Lu4O3S5 (Cm) by r2SCAN+D4 (remark: doubtful: the cell and its end members may not have kept one structure) => LuO2–LuS2 mixing energy (C2/m endmembers as reference) 90.48 meV/atom